ωB97M-V/SMD//B3LYP-D4 gives the hydrolysis of the Si–C bond in Si(OH)3-CH2Si(OH)3 (a cluster model of SiC or SiCO) by water in aqueous solution (associative route in pure H₂O, 3 explicit waters in addition to the reactants) (remark: this method missed its lab check) a relative Gibbs energy of the pre-reactive complex (25 °C, separated reactants as zero) of 8.8 kJ/mol, a G_rel of the intermediate (adduct, 25 °C, separated reactants as reference) of 103.0 kJ/mol, a TS2 free energy relative to the reactants at infinite separation (Si-C breaking, transfer of 3 H, T = 25 °C) of 171.9 kJ/mol and a Gibbs free energy change from the separated reactants to the product complex at 25 °C of -73.2 kJ/mol.

B2GP-PLYP-D3(BJ)//ωB97X-D3(BJ) gives the gas-phase dissociative ionization e⁻ + BMe2(acac) → BMe(acac) + CH3⁺ + 2 e⁻ (acac: acetylacetonato) (remark: not checked against measurements) a thermochemical threshold Eth(0 K) of 12.04 eV.

LAK on r2SCAN geometries predicts that a Ga atom (neighbours O at 1.87, 1.90, 1.93, 2.01 and 2.01 Å; nearest metal Ga at 2.80 Å; 2.31 Å from the defect) at interstitial H (charge +1; as a hydroxyl; nearest metals Ga at 2.3 Å, In at 2.7 Å, Ga at 3.1 Å, In at 3.3 Å and Ga at 3.3 Å) in amorphous indium-gallium oxide (1:2 In:Ga) (remark: such values missed their lab check; a learned potential made the glass) has a nuclear quadrupole coupling constant C_Q of ⁷¹Ga of -20.6 MHz and a quadrupolar asymmetry of 0.61.

hybrid DFT (HSE06) predicts that an O vacancy near the interface of SiO2 on the polar faces of Al0.25Ga0.75N (2.7 Å into the amorphous SiO2 from interface 2, the N face, (000-1), of Al0.25Ga0.75N against SiO2, at a site bonded to 2 Si) (remark: one site in one model; a metastable level; not converged with the cell's size; this method missed its lab check) has a (+1/0) charge transition level above the VBM of Al0.25Ga0.75N of 2.58 eV, a depth of the (+1/0) level below the Al0.25Ga0.75N conduction band minimum of 1.14 eV, a thermodynamic charge-state transition energy (+1/0) measured from the valence band top of amorphous SiO2 of 3.43 eV and a separation between the amorphous SiO2 conduction-band edge and the +1/0 trap level, EC − Et of 4.04 eV.